crystal & case & theory & remark & binding energy (positive if bound) relative to 2 separate atoms of interstitial H 4.3 Å into the amorphous SiO2 (Fermi level at mid-gap of amorphous Al2O3) [eV] & binding energy (positive if bound) relative to 2 separate atoms of interstitial H 4.3 Å into the amorphous SiO2 (Fermi level at the CBM of amorphous Al2O3) [eV] \\
\hline
O vacancy with 2 added H atoms near the amorphous Al$_2$O$_3$/amorphous SiO$_2$ interface & 0.5 Å from interface 1 on the amorphous SiO$_2$ side & DFT-r2SCAN & one site in one model; not checked against measurements & 1.40 & 1.32 \\